Computed values

Formula	Space group	System	Theory	Remark	Result
AgYNa$_{2}$I$_{5}$Br	#1	-	DFT-PBEsol	doubtful	average electron effective mass 1.17 m0
ordered Sc$_{0.75}$In$_{0.25}$N	#221	under 6 GPa pressure	DFT (LDA)	-	V/N 11.0 Å^3/atom